Formula, Symmetry, Theory, Formation energy [eV atom⁻¹]
Ga4BP5, R3m, LDA, -0.27